Simulation summary

diamond cubic silicon, Bi_Si–Nᵢ, total magnetic moment 1 μB for q = +1 and 0 μB for q = 0 | HISS + one-dimensional multiphonon theory with HSE06 coupling (remark: from an extrapolated curve; other routes probably dominate; such values missed their lab check badly, and real capture can be far faster) | σn(T = 300 K) for direct multiphonon capture of an electron at a defect of charge +1 2.4e-14 cm²
gaseous Hf(NEtMe)4, name: tetrakis(ethylmethylamido)hafnium (TEMAH) | binary-encounter-Bethe (BEB) theory on G0W0 levels//ωB97X-D3(BJ) (remark: not checked against measurements) | 8 eV total electron ionisation (EI) cross-section 0.149 Å² | 10 eV total electron ionisation (EI) cross-section 1.67 Å² | 12 eV total electron ionisation (EI) cross-section 3.65 Å² | 15 eV total electron ionisation (EI) cross-section 9.01 Å² | 20 eV total electron ionisation (EI) cross-section 20.7 Å² | 30 eV total electron ionisation (EI) cross-section 37.2 Å²
H₃PO₄ attack on a Si(OSiH₃)F₂-OSiH₃ cluster representing SiO₂ with Si–O bond rupture in aqueous medium, plus 6 explicit H2O, etchant conc. 1 M, proceeding associatively | ωB97M-V/SMD//B3LYP-D4 (remark: this method missed its lab check) | G_rel of the reactant complex (RC) at 25 °C, with the infinitely separated reactants set to zero 25.2 kJ/mol | free energy of TS1 with respect to the isolated reactants at 25 °C (Si–O formation with 2 H transfers) 48.3 kJ/mol | G(first intermediate, adduct) − G(separated reactants) at 25 °C 33.4 kJ/mol | free energy of the second transition state (3 hydrogen transfers) with respect to the isolated reactants at 25 °C 66.3 kJ/mol | free energy of intermediate 2 (an adduct) with respect to the isolated reactants at 25 °C 60.7 kJ/mol | free energy at 25 °C of the third activated complex (cleavage of the Si-O bond) with the separated reactants taken as zero 66.9 kJ/mol
V_O near the HfO₂/GaAs(110) interface, 0.0 Å into the GaAs from interface 1, the upper (110) face of GaAs against HfO2, total charge +1, reaction: H in the O vacancy → the vacancy + H on a nearby anion | r2SCAN (remark: one path at one site in one model; not checked against measurements) | ETS − EIS 1.52 eV | barrier height for the reverse reaction 0.56 eV | reaction energy (negative = exothermic) 0.96 eV
amorphous 2:1:2 indium-gallium-zinc oxide, metal with a share of the trapped electrons at an O vacancy holding one H (charge -1; with two electrons trapped on metals) | LAK on r²SCAN geometries (remark: such values missed their lab check; a learned potential made the glass; most sites may ionize in a larger cell; some sites include a lasting rearrangement of the glass; most sites are probably less stable than at charge +1) | mean absolute ⁶⁷Zn quadrupolar coupling constant C_Q over 5 sites where that atom is Zn 25.8 MHz | minimum magnitude of the ⁶⁷Zn quadrupolar coupling constant C_Q over 5 sites where that atom is Zn 14.0 MHz | maximum magnitude of the ⁶⁷Zn quadrupolar coupling constant C_Q over 5 sites where that atom is Zn 36.2 MHz | standard deviation (1σ) of the magnitude of the ⁶⁷Zn quadrupolar coupling constant C_Q over 5 Zn sites 9.6 MHz
wurtzite AlN in P63mc, S on N's site next to a vacancy of Al, charge +1, spin 3/2, about Cs symmetry, nucleus: Al with 4 N at 1.88 to 1.89 Å, 1.88 Å from the atom with the most spin, mean of 2 alike, the higher in isotropic coupling's size of 2 such | HSE06 (remark: the ground state is unsure) | e²qQ/h of ²⁷Al -2.74 MHz | nuclear quadrupole coupling asymmetry η 0.75 | net unpaired spin inside the atomic Voronoi polyhedron -0.001 electrons | net s-electron spin within the atom's projector augmented-wave sphere -0.003 electrons | Np↑ − Np↓ in the atom's PAW sphere -0.005 electrons | d contribution to the site's PAW-sphere spin magnetisation 0.004 electrons
interstitial H near the interface of HfO2 on GaN(0001), 0.1 Å into the GaN from interface 2, the N face, (000-1), of GaN against HfO2, bonded to 1 N at charge +1, bonded to 3 Hf at charge -1 | TASK (remark: one site in one model; a metastable level in HSE06; includes a wider rearrangement of the stack; the H stays a proton, with its electrons on the stack's own atoms; not converged with the cell's size; the same calculation in HSE06 missed its lab check) | ε(0/-1) − E_VBM, GaN 1.14 eV
wurtzite Al₀.₆₇Sc₀.₃₃N(0001) film sandwiched between Ti-terminated TiN(111) electrodes under short-circuit conditions, 8 cation planes thick, ordered alloy with zigzag chains of the rarer cation, rock-salt TiN strained to fit the film, abrupt single-domain model, polarized from bottom to top, with one added N atom in the top electrode, one per 55 Å², neutral cell, planes counted from the interface that the polarization points away from | r²SCAN+rVV10 (remark: not checked against measurements; the electrode is strained by up to 5.6%) | N(EF) in cation plane 1 0.076 per eV per cation | N(EF) in cation plane 2 0.0088 per eV per cation | N(EF) in cation plane 3 0.0010 per eV per cation | N(EF) in cation plane 4 0.00013 per eV per cation | N(EF) in cation plane 5 0.00022 per eV per cation | N(EF) in cation plane 6 0.0010 per eV per cation
bare GaN(101̄0) surface, ordered monolayer of the carboxylic acid C8H8O2 (R-COOH → RCOO* + H*, R = benzyl, H* on a surface anion), packing density 4.06 molecules/nm², 2 per supercell | optB88-vdW on rev-vdW-DF2 geometries (remark: this kind of calculation missed its lab check; such changes were mostly too negative) | ΔWF upon coating (vacuum-level offset, band bending not included) -0.79 eV
a single Au adatom at an A step (with a square microfacet) of Zn(0001) | transition-state theory on RPBE with r²SCAN+rVV10's prefactor (remark: the same calculation in r2SCAN+rVV10 missed its lab check on barriers; only a scale, as the barrier is under 3 kT) | interlayer mass-transport rate per path, hopping mechanism, downward, at 25 °C 7.8e+11 s⁻¹ | interlayer mass-transport rate per path, hopping mechanism, downward, at 100 °C 8.5e+11 s⁻¹ | interlayer mass-transport rate per path, hopping mechanism, downward, at 250 °C 9.3e+11 s⁻¹ | interlayer mass-transport rate per path, hopping mechanism, downward, at 400 °C 9.7e+11 s⁻¹
rock salt Al0.75Sc0.25N with As on 8.33% of the anion sites, fully relaxed, single Al₃₆Sc₁₂N₄₄As₄ SQS | r²SCAN+rVV10 | effective coordination number (ECN) of As 5.6 | average length of bonds to As 2.488 angstrom
MgAl2O4 spinel in Fd-3m, C on Al's site | DD-RSH-CAM (remark: a further charge may be stable; this method missed its lab check) | lowest stable charge state q -3 e
SiH₃SiHSiH₃* on CoSi₂(111) (Si-terminated) with 5.4 Co per nm² pre-adsorbed, slab cell with a surface area of 1.12 nm² | r²SCAN+rVV10//rev-vdW-DF2 (remark: the same calculation in rev-vdW-DF2 missed its lab check on clean surfaces; may include the slab's own magnetism; an adsorbed state may be short-lived) | formation energy relative to SiH₄(g) and H₂(g) -3.62 eV
oxidative-addition channel of the gas-phase Ir(acac)(CO) + H₂S reaction leading to IrH(acac)(SH)(CO), acac: acetylacetonate | PBE0-D3(BJ)//ωB97X-D3(BJ) (remark: the same calculation in ωB97M-V missed its lab check on transition metals' reaction enthalpies) | ΔHr(T = 298 K) -207.0 kJ/mol
pristine Ru(101̄0), ordered monolayer of the phosphonic acid C4H11O3P (R-PO(OH)2 → RPO3H* + ½ H2, R = butyl), packing density 3.49 molecules/nm², 2 per supercell | rev-vdW-DF2 (remark: this kind of calculation missed its lab check; such changes were mostly too negative) | Φ_coated − Φ_uncoated -1.39 eV
interstitial O defect in the near-interface region of an amorphous Al₂O₃/monolayer MoS₂ stack, 2.1 Å from interface 1 inside amorphous Al₂O₃, coordinated by 1 Al + 1 O in the +2 charge state and by 2 Al + 1 H in the -2 state | TASK (remark: one site in one model; the defect moves or rebonds away from this site; its depth differs with its charge; the same calculation in HSE06 missed its lab check) | effective electron correlation energy, U_eff, of the defect in charge state 0 2.16 eV
Ti on the W sublattice in 2D Janus WSSe (2H, free-standing monolayer) | HSE06 (remark: the spin is unsure; such sites, shapes and spins missed their lab check) | overall spin moment when the charge is +1 3 μB | overall spin moment when the charge is 0 2 μB
Cl_O in a-InGaZnO₄ (cooling rate 270 K/ps), replacing O that had bonds to Ga (1.87 Å), Zn (2.03 and 2.05 Å) and In (2.26 Å), n-type limit (EF at CBM), ½Cl₂ and ½O₂ reservoirs | r2SCAN (remark: a learned potential made the glass; not checked against measurements; one site in one model; includes a lasting rearrangement of the glass) | energy required to form the defect in charge state +1 1.08 eV
an O vacancy in amorphous In-Ga-Sn-Zn oxide (In:Ga:Sn:Zn = 2:1:1:2), mean over sites | r2SCAN (remark: a learned potential made the glass; probably too shallow; leaves out levels buried in the valence band, so may be too shallow; some of its traps are shallow in r2SCAN, and may ionise in a larger cell) | filled Kohn-Sham defect level relative to the conduction band minimum, charge 0 -0.57 eV
amorphous In-Ga mixed oxide with a molar In-to-Ga ratio of 1:5, O atom (bonded to 3 Ga; to 1 In and 3 Ga without the defect; 3.64 Å from the defect) at an O vacancy (charge 0; the missing O was bonded to 1 In and 2 Ga; nearest metals In at 1.4 Å, Ga at 1.5 Å, Ga at 2.5 Å, In at 3.4 Å and Ga at 3.6 Å) | r2SCAN (remark: not checked against measurements; a learned potential made the glass; with the core hole its sign may differ) | initial-state O 1s core-level binding energy shift relative to the O average in the defect-free film 0.40 eV | initial-state O 1s core-level shift (CLS) from the same atom's binding energy in the pristine structure -0.19 eV
Si–N bond cleavage in Si(NH₂)(OH)₂-NHSiH₃ (a silicon nitride cluster model) by HF₂⁻ with NH₄⁺ in aqueous solution, 1 M pre-complexed etchant, +3 explicit H2O, associative route | ωB97M-V/C-PCM//B3LYP-D4 (remark: this method missed its lab check; the change with temperature is unreliable; probably overstates the barrier, as another protonated group would leave first; ωB97M-V's Si-N barriers are far below those from measured etch rates) | log10 of the per-bond transition state theory rate in s⁻¹ at 80 °C with 1 M preformed etchant complex 4.1
distorted cubic TaN(100) without adsorbates, surface N atom (bonded to 5 Ta, and to W of the adsorbate; 0.5 Å below the adsorbate-free surface's top heavy atom) beside intact adsorbed WF6, at a coverage of 0.65/nm² | r²SCAN ΔSCF on r²SCAN+rVV10 geometries (remark: its lab check passed, but had no case like this; the thin slab distorts; the surface is metastable, as it has a lower form; a lower magnetic state wasn't used; the slab is probably too thin, so it may be 0.4 eV off; a bond of the surface opens) | EB(N 1s) (EF = 0, calibrated to one experimental line) 397.50 eV | ΔEB(N 1s) relative to the substrate line -0.93 eV | initial-state term of ΔEB(N 1s) relative to the substrate line -0.97 eV | N 1s XPS shift due to final-state effects, measured from the substrate's own peak 0.04 eV
C on O's site near the interface of amorphous Al2O3 on bixbyite In2O3(001), 6.2 Å into the bixbyite In2O3 from interface 1 | HSE06 (remark: one site in one model; a metastable level; includes a wider rearrangement of the stack; this method missed its lab check) | +3/+2 transition level above the VBM of bixbyite In₂O₃ 2.28 eV
Re in P63/mmc, Nb on Re's site | r2SCAN | q_Bader(Nb) 1.16 e | local magnetic moment on Nb 0 μB | V_rel 3.4 Å^3 | minimum Nb-Re distance 2.79 angstrom